* NiCr (space group Pmma): AM05 volume 10.6 A^3/atom
* SrInF5 (space group P-1): HSE06 hybrid DFT computed bandgap energy 5.72 eV
* PtAlSi (space group P4/nmm): DFT (PBEsol) density of states within about 0.2 eV of the Fermi energy 0.353 states/eV per atom, orientationally averaged unscreened plasma frequency 6.614 eV, Drude plasma frequency for light polarized in the basal plane 7.076 eV, unscreened plasma frequency along c 5.576 eV, ρ$_{0λ}$ averaged over transport directions 10.87 10⁻¹⁶ Ω m², (ρλ)_ab 9.545 10⁻¹⁶ Ω m²
* Ti2TaRh (space group P4/mmm): PET-OMat-S (machine-learned potential) (remark: without LO-TO splitting) highest optical phonon frequency at Γ 258 cm⁻¹
* MgCd3SeTe3 (space group P3m1): r2SCAN meta-GGA formation energy per atom -0.72 eV atom⁻¹
* Ca$_{6}$HfO$_{8}$ (space group Fm$\bar{3}$m): HSE06 hybrid DFT computed bandgap energy 5.88 eV
* Ba$_{2}$Al$_{2}$O$_{5}$ (space group C2/m): PET-OMAD-S (machine-learned potential) lowest optical-branch frequency at the BZ center (negative for an imaginary mode) 68.24 cm⁻¹, lattice thermal conductivity at 300 K, averaged over x, y and z 3.193 W m-1 K-1, Tr(κ$_{L}$)/3 at 300 K with zero isotopic mass variance 3.198 W m-1 K-1
* Sc4InAl (space group P-6m2): MACE-MPA-0 (machine-learned potential) volume 22.4 A^3/atom